DFT results

hybrid DFT (HSE06) gives AgCoCaSi2 (I-4m2) (using the CaCoCuSi2 cell parameters) a mean density of states in a window of roughly ±0.2 eV centred on E_F of 0.286 states/eV per atom, a degree of spin polarisation around E_F of -14.50 %, a Hill shear modulus of 75.29 GPa, an aggregate Young's modulus Y (VRH) of 192.6 GPa, an elastic stiffness constant C11 of 238.2 GPa and an elastic stiffness constant C12 of 78.89 GPa.
DFT (r2SCAN) predicts that Al2Fe5Cr (I4/mmm) ([001] axis strained uniaxially by +1.2%) (remark: doubtful: it relaxed to a cell whose proportions differ from the given one's by over 8%) has a mean density of states in a window of roughly ±0.2 eV centred on E_F of 0.587 states/eV per atom, a degree of spin polarisation around E_F of -6.59 %, a highest spin moment of any atom of 2.744 μB, a m_L (most magnetic element) of 0.052 μB, a strain energy per atom of 2.733 meV/atom and a uniaxial stress σ (positive in tension) of 3.475 GPa.
PBEsol+SOC gives IrCo2PtSi4 (Pmmm) a mean density of states in a window of roughly ±0.2 eV centred on E_F of 0.550 states/eV per atom, a highest spin moment of any atom of 0.492 μB and a maximum on-site orbital magnetic moment (absolute value) of 0.009 μB.
LAK predicts that Bi2SnMg (P4/mmm) (using the CdSnBi2 cell parameters) (remark: doubtful) has a mean density of states in a window of roughly ±0.2 eV centred on E_F of 0.481 states/eV per atom and an average electron speed at the Fermi level of 8.027 10⁵ m/s.
DFT (LDA) predicts that Sc2STe2 (R-3m) has a mean density of states in a window of roughly ±0.2 eV centred on E_F of 0.132 states/eV per atom.
PBEsol+SOC gives BaYb2NiO5 (Immm) (+0.75% uniaxial strain along [001]) (remark: 4f moments left out) a mean density of states in a window of roughly ±0.2 eV centred on E_F of 0.334 states/eV per atom, a highest spin moment of any atom of 1.120 μB and a maximum on-site orbital magnetic moment (absolute value) of 0.107 μB.
DFT (r2SCAN) gives L21 InAg2Gd (+2.25% shear deformation between [110] and [001]) a mean density of states in a window of roughly ±0.2 eV centred on E_F of 0.337 states/eV per atom, an average electron speed at the Fermi level of 7.306 10⁵ m/s, a degree of spin polarisation around E_F of -18.35 %, a highest spin moment of any atom of 7.141 μB, a strain energy per atom of 1.428 meV/atom and a shear stress of 0.937 GPa.
DFT-PBEsol gives W2CrMn (Fm-3m) (on the lattice of V2CrMn) a mean density of states in a window of roughly ±0.2 eV centred on E_F of 0.740 states/eV per atom, an average electron speed at the Fermi level of 3.850 10⁵ m/s, a Hill shear modulus of 178.4 GPa, an aggregate Young's modulus Y (VRH) of 478.8 GPa, an elastic stiffness constant C11 of 750.4 GPa and an elastic stiffness constant C12 of 381.2 GPa.
DFT-PBEsol predicts that CoV2 (I4/mcm) has a mean density of states in a window of roughly ±0.2 eV centred on E_F of 1.101 states/eV per atom.
SCAN predicts that W6SeS3 (Amm2) has a mean density of states in a window of roughly ±0.2 eV centred on E_F of 0.655 states/eV per atom.
hybrid DFT (HSE06) gives TaTi2C (P63/mmc) (at a pressure of 20 GPa) a mean density of states in a window of roughly ±0.2 eV centred on E_F of 0.589 states/eV per atom.
DFT-PBEsol gives RuFe2Sc3Si3 (Amm2) (-1.2% biaxial strain parallel to (001)) a mean density of states in a window of roughly ±0.2 eV centred on E_F of 0.431 states/eV per atom, a degree of spin polarisation around E_F of 10.46 %, a highest spin moment of any atom of 0.378 μB, a strain energy per atom of 3.846 meV/atom and a mean biaxial stress (tension positive) of -3.416 GPa.